Relaxed structures from a DFT study of an O vacancy near the interface of Al2O3 on In0.5Ga0.5As(110)

They can include metastable forms and reference structures, such as a clean host or a free molecule. Learned potentials proposed many of the starting structures, and made any amorphous part.

A periodic cell (Al60As54Ga30H4In24O89), relaxed in r2SCAN:
261
Lattice="11.849 0 0 0 12.4576 0 0.4713 -0.3127 30.4117" pbc="T T T"
As 1.632 4.083 0.201
As 1.608 8.19 0.194
As 7.352 8.264 0.173
As 1.627 12.368 0.315
As 7.756 4.197 0.437
Ga 3.071 6.135 0.518
Ga 8.913 6.457 0.621
Ga 8.991 2.007 0.666
Ga 8.901 10.023 0.776
As 7.697 12.292 0.824
Ga 2.721 2.046 0.912
Ga 2.721 10.239 0.854
H 8.55 12.326 2.073
In 0.194 4.099 2.394
In 0.248 8.187 2.444
In 6.074 4.136 2.506
In 6.05 8.172 2.471
In 0.124 12.357 2.491
As 4.441 2.061 2.645
As 4.409 6.14 2.606
As 10.408 6.176 2.557
As 4.383 10.204 2.646
As 10.426 2.024 2.654
As 10.429 10.221 2.664
In 5.827 12.337 2.723
As 1.67 4.079 4.605
As 7.631 4.064 4.626
Ga 9.007 6.143 4.633
As 1.706 8.179 4.632
As 7.61 8.2 4.598
As 1.692 12.362 4.625
Ga 3.037 2.012 4.707
Ga 8.979 1.982 4.68
Ga 3.095 6.118 4.679
Ga 3.032 10.266 4.72
Ga 8.967 10.274 4.679
As 7.583 12.359 4.694
In 6.036 4.043 6.721
In 11.931 4.043 6.691
As 4.429 6.109 6.746
As 10.333 6.115 6.723
In 6.022 8.187 6.698
In 11.925 8.191 6.68
As 10.34 10.278 6.725
In 11.942 12.354 6.704
As 4.412 1.979 6.768
As 10.335 1.962 6.752
As 4.426 10.27 6.757
In 6.011 12.359 6.793
Ga 3.022 1.972 8.826
Ga 8.983 1.957 8.837
As 1.653 4.038 8.798
As 7.618 4.027 8.818
Ga 3.032 6.108 8.783
Ga 8.977 6.109 8.804
As 1.669 8.187 8.763
As 7.62 8.188 8.783
Ga 3.039 10.261 8.808
Ga 8.975 10.272 8.787
As 1.675 12.34 8.798
As 7.611 12.346 8.859
As 4.426 6.091 10.815
In 11.929 8.186 10.847
In 5.987 -0.106 10.924
As 10.32 1.944 10.933
As 4.385 1.952 10.9
In 6.004 4.005 10.89
In 11.929 4.013 10.905
As 10.332 6.096 10.887
In 6.015 8.167 10.859
As 4.431 10.247 10.854
As 10.318 10.262 10.851
In 11.938 12.333 10.889
Ga 3.08 6.093 12.863
Ga 8.914 6.063 12.928
As 1.718 8.173 12.892
Ga 3.121 10.238 12.942
Ga 8.863 10.29 12.852
As 1.736 12.295 12.946
As 7.51 -0.104 13.045
Ga 3.073 1.939 13.009
Ga 8.934 1.93 13.012
As 1.722 4.022 12.961
As 7.545 4.003 13.015
As 7.575 8.154 12.961
In 11.793 8.173 14.813
As 10.236 10.233 14.839
In 11.864 12.259 14.906
As 10.444 1.95 15.005
As 10.318 6.035 14.954
As 4.343 6.097 14.974
As 4.482 10.258 15.036
As 4.434 1.938 15.134
In 12.002 4.025 15.051
In 5.991 8.131 15.068
In 5.978 4.031 15.155
In 6.162 -0.094 15.356
Ga 2.55 6.358 16.656
Ga 2.755 9.952 16.761
Ga 8.918 10.256 16.914
Ga 2.817 1.972 16.995
As 7.908 3.801 17.004
Ga 8.98 6.008 17.025
As 1.676 12.24 16.951
As 1.065 8.213 17.084
As 7.564 8.06 17.197
Ga 9.589 1.735 17.33
As 1.486 4.176 17.317
As 7.79 -0.051 17.443
O 3.561 6.694 18.244
H 3.498 9.509 18.198
H 7.177 3.891 18.331
O 10.351 10.028 18.271
O 10.771 2.855 18.453
O 9.972 5.573 18.842
O 3.425 1.496 18.878
O 10.499 0.526 18.985
O 4.992 4.15 19.095
Al 11.339 4.464 19.066
Al 11.018 11.385 19.17
Al 2.138 0.184 19.287
Al 3.831 5.406 19.386
Al 3.88 8.035 19.367
Al 7.068 8.518 19.645
O 5.265 9.144 19.62
Al 9.768 9.158 19.719
O 8.089 9.938 19.711
O 0.82 11.229 19.726
Al 11.19 1.863 19.94
Al 4.035 2.768 19.946
O 8.79 7.721 19.865
O 6.311 11.636 20.115
O 1.132 1.41 20.248
O 2.814 4.179 20.209
Al 9.013 6.088 20.239
O 3.259 11.315 20.211
Al 6.254 4.099 20.349
O 2.308 8.41 20.291
O 5.951 2.376 20.395
O 0.719 5.758 20.401
O 4.577 6.673 20.406
Al 4.916 10.68 20.428
O 7.36 5.463 20.516
Al 1.931 10.143 20.48
O 11.308 8.599 20.649
O 10.998 3.65 20.724
Al 6.356 0.762 20.765
O 10.111 10.823 20.751
Al 8.134 11.271 20.783
Al 0.818 7.453 20.862
O 8.09 0.611 21.099
O 6.755 8.026 21.426
Al 1.683 4.677 21.469
O 3.575 2.187 21.624
Al 5.927 6.425 21.555
O 10.699 1.235 21.661
Al 1.887 1.829 21.779
O 9.857 5.997 21.848
O 5.416 4.599 21.852
Al 11.214 10.01 21.942
O 5.317 0.484 22.112
O 1.224 10.022 22.097
Al 9.053 1.488 22.225
Al 10.268 4.275 22.211
O 5.013 10.272 22.197
O 7.782 10.578 22.438
O 1.19 3.252 22.507
O 8.803 3.226 22.588
Al 6.502 9.315 22.592
O 2.637 5.51 22.697
O 0.598 7.167 22.695
O 1.435 0.544 22.935
Al 11.494 0.477 23.04
Al 4.83 2.048 22.96
Al 10.651 7.228 22.974
O 5.207 6.67 23.137
O 10.385 8.955 23.126
Al 4.339 5.099 23.306
O 11.098 11.29 23.3
Al 4.803 11.71 23.318
Al 2.002 9.688 23.628
O 8.982 0.522 23.71
O 11.185 4.463 23.686
O 6.512 2.108 23.848
O 2.949 8.238 23.814
Al 1.988 6.683 23.906
O 4.286 3.475 24.011
Al 8 11.477 23.984
O 4.084 0.812 24.126
Al 7.688 3.432 24.093
O 3.131 10.992 24.141
O 6.177 8.792 24.222
O 11.215 1.628 24.34
Al 0.516 3.049 24.272
O 6.306 11.828 24.28
Al 4.57 7.692 24.408
Al 2.357 0.545 24.477
O 6.962 4.859 24.626
O 10.165 6.797 24.607
Al 10.722 10.08 24.559
O 0.684 9.516 24.765
O 3.634 6.073 24.89
O 2.076 2.234 24.955
O 8.934 10.386 25.002
Al 6.202 0.911 25.209
Al 9.564 1.396 25.231
Al 11.266 5.395 25.239
O 8.88 3.03 25.351
O 0.954 6.436 25.397
Al 3.704 2.807 25.534
O 12.136 3.902 25.813
Al 6.571 8.548 25.944
O 7.833 0.599 25.957
Al 3.238 11 25.998
O 2.005 -0.195 26.065
O 7.565 7.067 26.093
O 4.837 8.176 26.148
Al 9.318 7.079 26.157
O 5.067 1.829 26.29
Al 6.893 5.366 26.28
O 4.852 11.249 26.318
O 10.916 10.329 26.366
Al 0.651 9.57 26.542
Al 3.82 5.631 26.614
O 3.021 4.018 26.695
O 10.268 5.715 26.74
O 2.436 9.655 26.832
Al 9.046 10.146 26.819
O 10.174 1.573 26.877
O 7.182 9.854 26.956
O 5.408 5.466 27.063
Al 9.123 3.15 27.215
Al 1.338 3.722 27.219
Al 1.195 6.717 27.189
O 9.496 8.427 27.287
O 2.912 6.944 27.445
O 7.763 4.362 27.468
Al 3.747 8.549 27.541
O 12.131 8.162 27.582
Al 7.937 0.409 27.731
Al 5.744 10.717 27.705
Al 1.799 0.447 27.791
O 1.049 2.105 27.84
Al 4.994 1.248 28.047
O 0.727 5.223 27.994
O 9.101 11.535 27.973
O 12.017 -0.256 28.084
O 6.288 -0.095 28.215
O 3.437 0.573 28.214
Al 11.283 1.487 28.204
O 8.093 2.055 28.266
Al 10.773 5.051 28.362
O 4.739 9.552 28.53
Al 10.659 8.225 28.664
Al 6.976 3.374 28.811
O 5.459 2.615 28.966
Al 10.607 11.566 28.992
O 10.486 6.56 29.339
O 10.613 9.832 29.491
O 10.485 0.852 29.653
H 4.61 5.844 29.779

A periodic cell (Al60As54Ga30H4In24O89), relaxed in r2SCAN:
261
Lattice="11.849 0 0 0 12.4576 0 0.4713 -0.3127 30.4117" pbc="T T T"
As 1.623 4.16 0.139
As 7.356 8.293 0.137
As 1.57 8.261 0.173
As 1.62 0.016 0.262
Ga 8.834 1.958 0.348
As 7.762 4.293 0.451
Ga 3.05 6.232 0.478
Ga 8.894 6.513 0.664
Ga 8.922 10.052 0.699
Ga 2.711 10.32 0.764
As 7.711 12.274 0.82
Ga 2.725 2.125 0.86
H 8.552 12.352 2.068
In 0.141 4.102 2.333
As 10.34 2.051 2.44
In 0.248 8.248 2.437
In 6.032 8.234 2.425
In 0.093 12.43 2.431
In 6.051 4.22 2.487
As 4.428 2.137 2.604
As 4.376 6.211 2.574
As 10.421 6.226 2.555
As 4.358 10.268 2.581
As 10.423 10.269 2.617
In 5.802 12.403 2.677
Ga 8.981 2.023 4.547
As 1.64 4.117 4.544
As 7.563 -0.049 4.646
As 7.623 4.107 4.588
Ga 3.068 6.161 4.647
Ga 8.991 6.189 4.61
As 1.698 8.23 4.619
As 7.593 8.248 4.558
Ga 8.952 10.323 4.627
As 1.671 12.409 4.569
Ga 3.016 2.058 4.667
Ga 3.021 10.319 4.671
In 11.912 4.076 6.642
In 11.928 -0.061 6.657
As 4.393 2.017 6.73
As 10.312 1.998 6.66
In 6.024 4.077 6.68
As 4.412 6.142 6.711
As 10.32 6.156 6.698
In 6.004 8.226 6.66
In 11.906 8.238 6.657
As 4.411 10.314 6.716
As 10.318 10.323 6.687
In 6.001 -0.057 6.752
As 1.654 8.221 8.739
As 1.655 -0.086 8.762
As 7.595 -0.078 8.825
Ga 3.006 2.001 8.793
Ga 8.972 1.988 8.764
As 1.635 4.068 8.757
As 7.604 4.058 8.779
Ga 3.016 6.139 8.752
Ga 8.962 6.142 8.777
As 7.601 8.219 8.752
Ga 3.026 10.295 8.772
Ga 8.958 10.304 8.756
In 5.987 4.029 10.849
As 4.408 6.117 10.792
In 6 8.193 10.834
In 11.914 8.213 10.826
As 4.414 10.274 10.827
As 10.297 10.286 10.832
In 5.974 -0.082 10.896
In 11.922 -0.104 10.86
As 4.366 1.975 10.874
As 10.306 1.968 10.868
In 11.916 4.038 10.87
As 10.317 6.121 10.865
Ga 3.064 6.116 12.847
Ga 8.849 10.305 12.845
Ga 8.92 1.947 12.946
As 1.711 4.04 12.933
Ga 8.899 6.082 12.908
As 1.703 8.195 12.873
As 7.555 8.169 12.946
Ga 3.11 10.258 12.924
As 1.714 12.309 12.929
As 7.495 -0.086 13.025
Ga 3.056 1.949 12.988
As 7.527 4.02 12.975
In 11.795 8.187 14.811
As 10.221 10.238 14.841
As 10.434 1.965 14.928
As 10.307 6.052 14.94
In 11.85 12.263 14.903
In 11.991 4.04 15.023
As 4.312 6.108 14.972
As 4.47 10.268 15.025
As 4.408 1.928 15.125
In 5.934 4.033 15.093
In 5.978 8.138 15.062
In 6.163 -0.092 15.353
Ga 2.528 6.354 16.679
Ga 2.762 9.942 16.772
As 7.858 3.842 16.947
Ga 8.941 10.253 16.946
Ga 2.795 1.932 17.001
Ga 8.964 6.03 17.011
As 1.644 12.212 16.968
As 1.057 8.216 17.09
Ga 9.474 1.815 17.196
As 7.551 8.072 17.2
As 1.456 4.15 17.314
As 7.801 -0.04 17.45
H 3.52 9.494 18.198
H 7.138 3.867 18.277
O 3.542 6.676 18.268
O 10.367 9.981 18.303
O 10.686 2.755 18.409
O 9.951 5.527 18.831
O 3.421 1.462 18.874
Al 11.267 4.353 18.972
O 10.465 0.431 19.099
O 5.008 4.124 19.116
Al 11.042 11.324 19.224
Al 2.137 0.139 19.306
Al 3.837 5.379 19.397
Al 3.876 8.015 19.4
Al 7.072 8.495 19.66
O 5.264 9.121 19.669
O 8.1 9.909 19.711
Al 9.781 9.118 19.757
O 0.848 11.179 19.768
Al 11.16 1.796 19.937
Al 4.036 2.73 19.946
O 8.797 7.685 19.869
O 6.32 11.608 20.124
O 1.117 1.371 20.239
O 2.837 4.145 20.221
Al 9.029 6.056 20.254
O 3.273 11.296 20.273
O 5.949 2.348 20.427
Al 6.263 4.072 20.378
O 4.591 6.64 20.414
O 2.328 8.407 20.352
O 7.372 5.436 20.516
O 0.786 5.77 20.485
Al 4.93 10.659 20.491
Al 1.948 10.131 20.585
O 11.013 3.615 20.661
O 11.309 8.554 20.721
Al 6.363 0.729 20.788
O 10.113 10.748 20.799
Al 8.152 11.244 20.779
Al 0.846 7.441 20.944
O 8.095 0.575 21.125
O 6.78 7.994 21.445
Al 1.724 4.656 21.493
O 3.562 2.125 21.612
Al 5.928 6.409 21.57
O 10.698 1.254 21.719
Al 1.865 1.782 21.773
O 5.468 4.586 21.899
O 9.879 5.967 21.878
Al 11.197 9.95 22.018
O 5.33 0.438 22.135
Al 9.038 1.487 22.236
Al 10.319 4.236 22.173
O 1.211 9.984 22.189
O 5.057 10.25 22.261
O 7.795 10.545 22.433
O 1.197 3.217 22.5
O 8.774 3.252 22.459
Al 6.529 9.271 22.624
O 2.666 5.476 22.742
O 0.613 7.146 22.777
O 1.403 0.506 22.941
Al 4.812 2.011 22.945
Al 11.462 0.44 23.087
O 5.178 6.687 23.134
Al 10.673 7.161 23.058
O 10.422 8.884 23.242
O 11.021 11.259 23.33
Al 4.375 5.081 23.358
Al 4.85 11.696 23.393
O 11.219 4.413 23.675
Al 1.986 9.699 23.749
O 8.956 0.558 23.755
O 6.528 2.126 23.782
Al 7.629 3.51 23.921
Al 2.014 6.659 23.937
O 2.934 8.232 23.901
Al 8.042 11.452 23.947
O 4.278 3.437 24
O 4.085 0.807 24.129
O 3.17 10.992 24.159
Al 0.547 2.989 24.271
O 6.229 8.743 24.258
O 6.387 11.892 24.338
O 11.216 1.587 24.403
Al 4.575 7.682 24.446
Al 2.365 0.496 24.463
O 6.811 4.828 24.611
Al 10.735 10.055 24.644
O 10.196 6.681 24.714
O 2.082 2.194 24.938
O 3.668 6.039 24.932
O 0.716 9.715 24.94
O 8.894 10.369 25.011
O 8.93 3.188 25.083
Al 6.316 1.004 25.209
Al 11.337 5.318 25.238
Al 9.534 1.501 25.255
O 0.96 6.414 25.416
Al 3.711 2.743 25.515
O 12.178 3.85 25.821
Al 6.607 8.461 25.976
Al 3.271 11.006 26.033
O 2.025 -0.2 26.051
O 7.896 0.861 26.08
O 7.554 6.93 26.134
Al 9.298 6.911 26.238
O 4.882 8.119 26.184
O 5.104 1.814 26.265
Al 6.796 5.265 26.289
O 4.906 11.144 26.299
O 10.791 10.237 26.422
O 3.043 3.952 26.702
Al 3.813 5.591 26.664
Al 9.283 3.614 26.792
O 10.105 5.314 26.758
Al 0.672 9.919 26.812
Al 9.022 10.073 26.829
O 10.145 2.027 26.876
O 2.515 9.659 26.876
O 7.212 9.753 27.007
Al 1.38 3.656 27.242
O 5.385 5.405 27.165
Al 1.235 6.828 27.168
O 9.494 8.278 27.308
O 7.72 4.138 27.381
O 2.945 6.947 27.462
O 12.173 8.253 27.611
Al 3.786 8.555 27.558
Al 5.781 10.662 27.709
Al 1.74 0.352 27.827
Al 7.972 0.423 27.83
O 0.939 2.004 27.829
O 0.786 5.273 27.912
O 9.143 11.548 27.903
Al 4.999 1.197 28.007
O 0.521 11.446 27.957
O 3.417 0.575 28.137
O 6.307 -0.138 28.176
Al 11.076 2.15 28.381
Al 11.005 5 28.598
O 4.787 9.524 28.58
Al 10.704 8.223 28.655
O 8.272 1.844 28.774
Al 10.762 11.53 28.771
O 5.549 2.526 28.929
Al 7.108 3.211 28.864
O 10.56 6.549 29.337
O 10.724 0.774 29.426
O 10.565 9.832 29.452
H 4.598 5.937 29.753

A periodic cell (Al60As54Ga30H4In24O89), relaxed in r2SCAN:
261
Lattice="11.849 0 0 0 12.4576 0 0.4713 -0.3127 30.4117" pbc="T T T"
As 1.673 4.141 0.123
As 1.635 8.246 0.164
As 7.378 8.276 0.155
As 1.647 -0.001 0.286
As 7.842 4.165 0.403
Ga 3.107 6.21 0.47
Ga 9.094 1.918 0.622
Ga 8.932 6.473 0.615
Ga 8.947 10.048 0.705
Ga 2.781 2.114 0.846
Ga 2.748 10.312 0.779
As 7.74 12.301 0.782
H 8.549 12.316 2.062
In 0.241 4.146 2.333
In 0.287 8.234 2.419
In 6.078 8.226 2.445
In 6.136 4.185 2.477
As 10.451 6.213 2.533
In 0.187 12.375 2.477
As 10.502 2.048 2.61
As 4.475 2.134 2.606
As 4.451 6.182 2.562
As 4.419 10.27 2.575
As 10.46 10.259 2.619
In 5.856 12.411 2.682
As 1.747 -0.046 4.605
Ga 9.02 2.032 4.63
As 1.708 4.132 4.557
As 7.681 4.12 4.6
Ga 3.141 6.168 4.641
Ga 9.055 6.199 4.612
As 1.755 8.232 4.599
As 7.651 8.254 4.565
Ga 9.013 10.327 4.639
As 7.621 -0.044 4.65
Ga 3.08 2.07 4.677
Ga 3.087 10.319 4.665
In 0.14 -0.039 6.678
As 4.458 2.043 6.738
As 10.381 2.027 6.702
In 0.129 4.108 6.654
In 6.08 4.108 6.695
As 4.472 6.172 6.713
As 10.382 6.183 6.701
In 6.073 8.247 6.67
In 0.129 8.257 6.656
As 4.479 10.331 6.699
As 10.384 10.343 6.691
In 6.059 -0.034 6.759
As 1.715 8.263 8.745
Ga 3.09 10.334 8.745
As 1.726 -0.043 8.766
As 7.661 -0.037 8.824
Ga 3.078 2.045 8.808
Ga 9.03 2.034 8.792
As 1.705 4.111 8.762
As 7.663 4.103 8.791
Ga 3.079 6.184 8.756
Ga 9.027 6.182 8.789
As 7.669 8.258 8.757
Ga 9.024 10.343 8.761
As 4.462 6.173 10.8
In 6.061 8.242 10.832
In 11.98 8.266 10.844
As 4.485 10.331 10.776
As 10.367 10.34 10.827
In 6.043 -0.025 10.897
In 11.982 -0.041 10.854
As 4.439 2.036 10.891
As 10.373 2.034 10.878
In 6.058 4.098 10.875
In 11.986 4.097 10.875
As 10.386 6.177 10.875
Ga 3.163 10.329 12.844
Ga 8.918 10.361 12.837
As 1.762 -0.08 12.917
As 1.767 4.1 12.942
Ga 3.115 6.18 12.857
Ga 9.002 6.178 12.946
As 7.619 8.236 12.94
As 1.761 8.264 12.895
As 7.592 -0.005 13.003
Ga 3.115 2.012 13.003
Ga 8.985 2.039 12.952
As 7.61 4.117 12.997
As 10.264 10.297 14.85
In 11.855 -0.108 14.858
In 11.949 8.333 14.932
As 4.575 10.397 14.86
As 10.457 2.055 14.957
In 12.045 4.108 15.033
As 4.378 6.171 14.971
As 10.433 6.179 14.989
In 6.004 8.222 15.028
As 4.451 2.002 15.146
In 6.001 4.091 15.108
In 6.234 -0.002 15.301
Ga 2.614 6.466 16.684
Ga 3.028 10.324 16.73
As 1.606 -0.086 16.918
Ga 8.92 10.276 16.919
Ga 2.797 2.032 17.011
As 7.914 3.854 16.971
Ga 9.016 6.042 17.003
As 1.386 8.499 17.141
As 7.567 8.076 17.163
Ga 9.568 1.802 17.271
As 1.5 4.265 17.32
As 7.81 -0.006 17.436
H 3.993 10.448 17.977
H 7.16 3.983 18.279
O 3.585 6.637 18.325
O 10.325 9.979 18.284
O 10.799 2.805 18.439
O 3.397 1.438 18.893
O 9.971 5.538 18.856
O 10.452 0.467 19.048
O 4.98 4.053 19.138
Al 11.329 4.42 19.076
Al 10.976 11.332 19.206
Al 2.097 0.129 19.283
Al 3.787 5.274 19.393
Al 3.852 7.837 19.584
Al 7.031 8.433 19.613
O 5.152 9.018 19.588
Al 9.733 9.09 19.719
O 8.041 9.862 19.678
O 0.786 11.169 19.728
O 8.754 7.65 19.874
Al 11.155 1.808 19.952
Al 4.014 2.671 19.987
O 6.257 11.548 20.071
O 2.776 4.074 20.234
O 1.095 1.352 20.262
Al 8.997 6.017 20.255
Al 4.845 10.601 20.347
O 3.19 11.267 20.257
O 5.923 2.286 20.427
Al 6.239 4.004 20.398
O 0.71 5.695 20.426
O 2.288 8.355 20.36
O 7.342 5.377 20.534
O 4.514 6.484 20.523
Al 1.872 10.097 20.544
O 10.938 3.594 20.726
O 11.277 8.529 20.668
Al 6.302 0.658 20.763
O 10.059 10.727 20.766
Al 8.091 11.185 20.761
Al 0.777 7.383 20.912
O 8.034 0.51 21.11
O 6.691 7.936 21.39
Al 1.662 4.605 21.499
Al 5.928 6.313 21.608
O 10.659 1.187 21.693
O 3.531 2.124 21.667
Al 1.839 1.768 21.794
O 5.451 4.492 21.929
O 9.819 5.92 21.882
Al 11.158 9.928 21.981
O 5.228 0.389 22.082
O 4.97 10.172 22.123
Al 8.998 1.4 22.226
Al 10.212 4.185 22.235
O 1.169 9.952 22.161
O 7.749 10.469 22.394
O 1.131 3.188 22.524
O 8.721 3.143 22.568
Al 6.448 9.236 22.553
O 2.616 5.432 22.728
O 0.555 7.07 22.727
O 1.397 0.479 22.956
Al 4.796 1.958 22.984
Al 10.616 7.126 23.034
Al 11.45 0.4 23.06
O 5.178 6.6 23.171
O 10.4 8.856 23.192
O 11.009 11.222 23.303
Al 4.756 11.594 23.262
Al 4.32 5.024 23.351
O 8.926 0.436 23.715
O 11.116 4.361 23.729
Al 1.947 9.655 23.724
O 2.878 8.175 23.841
O 6.436 1.968 23.859
Al 1.95 6.609 23.928
Al 7.959 11.37 23.94
Al 7.554 3.327 24.047
O 4.255 3.402 24.04
O 3.183 10.897 24.144
O 4.083 0.727 24.164
O 6.133 8.733 24.193
O 6.265 11.697 24.211
Al 0.469 2.973 24.304
O 11.171 1.541 24.374
Al 4.516 7.648 24.415
Al 2.337 0.53 24.481
O 6.863 4.76 24.63
Al 10.7 10.017 24.609
O 10.12 6.685 24.663
O 3.593 6.019 24.918
O 0.679 9.668 24.92
O 2.055 2.208 24.953
O 8.847 10.266 24.969
Al 9.501 1.305 25.224
Al 6.038 0.707 25.253
O 8.77 2.934 25.278
Al 11.226 5.301 25.283
O 0.891 6.383 25.402
Al 3.68 2.766 25.572
O 12.106 3.823 25.859
Al 6.549 8.508 25.912
O 2.025 -0.214 26.041
O 7.74 0.518 25.978
Al 3.3 11.017 25.994
O 7.513 7.001 26.076
O 4.814 8.174 26.139
Al 9.265 6.974 26.204
O 5.033 1.806 26.33
Al 6.808 5.321 26.264
O 4.911 11.425 26.322
O 10.759 10.301 26.38
Al 3.76 5.6 26.65
O 2.994 3.968 26.736
O 10.159 5.536 26.783
O 2.503 9.696 26.841
Al 0.639 9.935 26.784
Al 8.98 10.087 26.801
O 10.107 1.614 26.875
O 7.135 9.812 26.95
Al 8.904 3.063 27.066
O 5.353 5.443 27.092
Al 1.159 6.804 27.156
Al 1.326 3.666 27.27
O 9.443 8.341 27.297
O 2.881 6.952 27.437
O 7.693 4.313 27.457
Al 3.724 8.554 27.534
O 12.136 8.267 27.592
Al 7.895 0.352 27.747
Al 5.74 10.72 27.707
Al 1.722 0.337 27.815
O 0.925 1.988 27.826
O 0.728 5.257 27.946
O 0.486 11.458 27.961
O 9.085 11.508 27.952
Al 4.946 1.218 28.076
O 3.369 0.581 28.209
O 6.264 -0.122 28.3
O 8.039 2.016 28.266
Al 11.056 2.059 28.302
Al 10.837 5.035 28.398
O 4.725 9.568 28.509
Al 10.657 8.223 28.635
Al 10.722 11.522 28.781
Al 6.938 3.337 28.859
O 5.424 2.571 29.028
O 10.514 6.543 29.325
O 10.683 0.78 29.471
O 10.57 9.823 29.462
H 4.655 5.908 29.739
